Simulation summary

| crystal | case | functional | remark | result |
|---|---|---|---|---|
| cleavage of the In–O bond by aqueous HF2⁻ in the InF2(H2O)-OIn(OH)2(H2O) cluster model of In2O3 | 3 additional explicit water molecules, 1 M etchant, pathway in which the metal first binds the incoming group | LC-ωPBE-D3(BJ)/SMD//B3LYP-D4 | this method missed its lab check; includes the metal's uptake of water; the metal may hold too few waters; forms with a further bridge, which can be much lower, were left out | ΔG(isolated reactants → In–O cleavage TS4) at 25 °C -40.3 kJ mol⁻¹; ΔG of the product complex vs. separated reactants (25 °C) -60.5 kJ mol⁻¹ |
| the aqueous cleavage of the Si-N bond of Si(NH2)2(OH)-NH2 (a cluster model of silicon nitride) by H3PO4 with H3O⁺ | 3 further explicit waters, etchant at 1 mol/L, its parts already together, associative path | LC-ωPBE-D3(BJ)/SMD//B3LYP-D4 | this method missed its lab check; in ωB97M-V/SMD it lies below a neighboring minimum, so is no barrier from that side | ΔG‡ of TS4 (H transfer) measured from the separated reactants at 25 °C -140.0 kJ mol⁻¹ |